First-principles data

precursor complex for gas-phase oxidative addition, Rh(Me-amd)(CO)2 + CH3OH → RhH(Me-amd)(CH3O)(CO)2, singlet; Me-amd: N,N'-dimethylacetamidinate
functional: r²SCAN-D4//ωB97X-D3(BJ)
remark: not checked against measurements
enthalpy relative to the separated reactants at 298 K: -27.6 kJ mol⁻¹

the reactant complex of the gas-phase oxidative addition Ru(CH3)Cp(CO) + CH3OH → RuH(CH3O)(CH3)Cp(CO), singlet
functional: r²SCAN-D4//ωB97X-D3(BJ)
remark: not checked against measurements
enthalpy relative to the separated reactants at 298 K: -77.4 kJ mol⁻¹

reactant complex of the gas-phase ligand exchange Al(CH3)2Cl + Al(N(CH3)2)3 → Al(N(CH3)2)(CH3)2 + Al(N(CH3)2)2Cl, in the singlet electronic state
functional: ωB97M-V//ωB97X-D3(BJ)
remark: not checked against measurements
enthalpy relative to the separated reactants at 298 K: -149.0 kJ mol⁻¹

post-reaction complex for the gas-phase ligand metathesis SiHCl2CH2CH3 + Zn(C2H5)2 → SiHCl(CH2CH3)2 + Zn(C2H5)Cl, in the singlet electronic state
functional: PW6B95-D3(BJ)//ωB97X-D3(BJ)
remark: not checked against measurements
enthalpy relative to the separated reactants at 298 K: -104.0 kJ mol⁻¹

gas-phase WO(C2H5)F3···Zn(C2H5)2 adduct formed prior to ligand exchange to WO(C2H5)2F2 and Zn(C2H5)F, in the singlet electronic state
functional: PBE0-D3(BJ)//ωB97X-D3(BJ)
remark: not checked against measurements
enthalpy relative to the separated reactants at 298 K: -15.8 kJ mol⁻¹

pre-reaction complex of the gas-phase protolysis W(CH3)5(NH2) + NH3 → W(CH3)4(NH2)2 + CH4, in the singlet electronic state
functional: ωB97M-V//ωB97X-D3(BJ)
remark: not checked against measurements
enthalpy relative to the separated reactants at 298 K: -42.9 kJ mol⁻¹

pre-reaction complex of the gas-phase protolysis HfCl4 + PH3 → Hf(PH2)Cl3 + HCl, in the singlet electronic state
functional: PW6B95-D3(BJ)//ωB97X-D3(BJ)
remark: not checked against measurements
enthalpy relative to the separated reactants at 298 K: -40.8 kJ mol⁻¹

post-reaction complex for the gas-phase ligand metathesis WH3Cl3 + SiH4 → WH4Cl2 + SiH3Cl, in the singlet electronic state
functional: r²SCAN-D4//ωB97X-D3(BJ)
remark: not checked against measurements
enthalpy relative to the separated reactants at 298 K: 20.7 kJ mol⁻¹

the product complex of the gas-phase ligand exchange GaHF2 + BH3 → GaH2F + BH2F, singlet
functional: PBE0-D3(BJ)//ωB97X-D3(BJ)
remark: not checked against measurements
enthalpy relative to the separated reactants at 298 K: -149.6 kJ mol⁻¹

reactant complex of the gas-phase ligand exchange Ti(CH3)2Cp2 + Zn(C2H5)2 → Ti(C2H5)(CH3)Cp2 + Zn(C2H5)(CH3), in the singlet electronic state
functional: PW6B95-D3(BJ)//ωB97X-D3(BJ)
remark: not checked against measurements
enthalpy relative to the separated reactants at 298 K: -27.8 kJ mol⁻¹

an intermediate of the gas-phase ligand exchange Ta(N(CH3)2)5 + Al(CH3)3 → Ta(N(CH3)2)4(CH3) + Al(N(CH3)2)(CH3)2, singlet, with both the old and the new bonds
functional: PBE0-D3(BJ)//ωB97X-D3(BJ)
remark: not checked against measurements
enthalpy relative to the separated reactants at 298 K: -76.3 kJ mol⁻¹

intermediate in the gas-phase formation of AlClF2 and SnCl3F from AlF3 and SnCl4 via ligand exchange, 2S+1 = 1, both reactant-side and product-side bonds present
functional: r²SCAN-D4//ωB97X-D3(BJ)
remark: not checked against measurements
enthalpy relative to the separated reactants at 298 K: -77.3 kJ mol⁻¹

the product complex of the gas-phase ligand exchange Mo(CH2CHCH2)Cp(CO)2 + GeH4 → MoHCp(CO)2 + GeH3CH2CHCH2, singlet
functional: PBE0-D3(BJ)//ωB97X-D3(BJ)
remark: not checked against measurements
enthalpy relative to the separated reactants at 298 K: 10.6 kJ mol⁻¹

post-reaction complex for the gas-phase ligand metathesis CoCl2 + Al(C2H5)3 → Co(C2H5)Cl + Al(C2H5)2Cl, 2S + 1 = 4
functional: PW6B95-D3(BJ)//ωB97X-D3(BJ)
remark: not checked against measurements
enthalpy relative to the separated reactants at 298 K: -171.5 kJ mol⁻¹

post-reaction complex for the gas-phase ligand metathesis InH(CH3)2 + BH3 → InH2(CH3) + BH2CH3, in the singlet electronic state
functional: ωB97M-V//ωB97X-D3(BJ)
remark: not checked against measurements
enthalpy relative to the separated reactants at 298 K: -140.1 kJ mol⁻¹

product complex of the gas-phase abstraction Ru(CH3)Cp(CO)2 + O → Ru(CH2)Cp(CO)2 + OH, triplet state
functional: PBE0-D3(BJ)//ωB97X-D3(BJ)
remark: not checked against measurements
enthalpy relative to the separated reactants at 298 K: -51.1 kJ mol⁻¹

reactant adduct of the vapor-phase abstraction step Nb(CH3O)5 + CH3 → Nb(CH3O)4(HCHO) + CH4, doublet spin state
functional: PW6B95-D3(BJ)//ωB97X-D3(BJ)
remark: not checked against measurements
enthalpy relative to the separated reactants at 298 K: -8.4 kJ mol⁻¹

product complex of the gas-phase protolysis YCp3 + HCl → YCp2Cl + CpH, in the singlet electronic state
functional: ωB97M-V//ωB97X-D3(BJ)
remark: not checked against measurements
enthalpy relative to the separated reactants at 298 K: -106.6 kJ mol⁻¹

pre-reaction complex of the gas-phase protolysis Ta(CH3)3(NH2)Cl + NH3 → Ta(CH3)3(NH2)2 + HCl, in the singlet electronic state
functional: PW6B95-D3(BJ)//ωB97X-D3(BJ)
remark: not checked against measurements
enthalpy relative to the separated reactants at 298 K: -43.9 kJ mol⁻¹

the reactant complex of the gas-phase protolysis Al(CH3)2Cl + CH3C(O)OH → Al(CH3C(O)O)(CH3)2 + HCl, singlet
functional: PBE0-D3(BJ)//ωB97X-D3(BJ)
remark: not checked against measurements
enthalpy relative to the separated reactants at 298 K: -124.3 kJ mol⁻¹

reactant complex of the gas-phase abstraction Rh(Me-amd)(CO)2 + Br → Rh(CH3NC(CH2)NCH3)(CO)2 + HBr, doublet; Me-amd: N,N'-dimethylacetamidinate
functional: r²SCAN-D4//ωB97X-D3(BJ)
remark: not checked against measurements
enthalpy relative to the separated reactants at 298 K: -151.4 kJ mol⁻¹

reactant complex of the gas-phase ligand exchange WO2Cl2 + Al(N(CH3)2)3 → WO2(N(CH3)2)Cl + Al(N(CH3)2)2Cl, in the singlet electronic state
functional: PBE0-D3(BJ)//ωB97X-D3(BJ)
remark: not checked against measurements
enthalpy relative to the separated reactants at 298 K: -164.1 kJ mol⁻¹

the product complex of the gas-phase protolysis Ir(CH3O)F5 + CH3OH → Ir(CH3O)2F4 + HF, quartet
functional: PBE0-D3(BJ)//ωB97X-D3(BJ)
remark: not checked against measurements; strong spin-orbit coupling is left out
enthalpy relative to the separated reactants at 298 K: -77.3 kJ mol⁻¹

reactant complex of the gas-phase insertion Pt(CH3)2(cod) + SiHCl → Pt(SiHClCH3)(CH3)(cod), singlet; cod: 1,5-cyclooctadiene
functional: r²SCAN-D4//ωB97X-D3(BJ)
remark: not checked against measurements
enthalpy relative to the separated reactants at 298 K: -106.6 kJ mol⁻¹